Calculated properties

| formula | symmetry | theory | magnetization M [μB/atom] |
|---|---|---|---|
| monoclinic Na$_{4}$Sc$_{3}$InSi$_{8}$O$_{24}$ | P2 | r2SCAN | 0.00 |
| V2Mn3Ga | P-3m1 | r2SCAN | 0.74 |